Computed values

When an O atom (bonded to 1 In, 1 Ga and 1 Zn; 3.49 Å from the defect) at an O vacancy holding one H (charge +1; as H on metal; the missing O was bonded to 1 In and 2 Zn; nearest metals Zn at 1.8 Å, In at 2.2 Å, Zn at 2.9 Å, Ga at 3.1 Å and Ga at 3.2 Å) in reduced-density amorphous InGaZnO4 (ρ = 5.24 g cm⁻³) is calculated with r2SCAN meta-GGA (remark: such values missed their lab check; a learned potential made the glass), the ¹⁷O NMR quadrupolar coupling parameter C_Q is 4.74 MHz and the ηQ is 0.59.